DFT results

With HSE06 hybrid DFT, we obtain for CoBO3 (R-3c) a calculated energy gap of 3.27 eV.
With r2SCAN+rVV10, we obtain for AlTiS3 (I41/amd) a calculated energy gap of 0.00 eV.
Calculations on BiB2Se6 (P-1) with r2SCAN+rVV10 yield a calculated energy gap of 0.83 eV.
Calculations on thorium ditelluride (P-62m) with r2SCAN+rVV10 yield a calculated energy gap of 0.00 eV.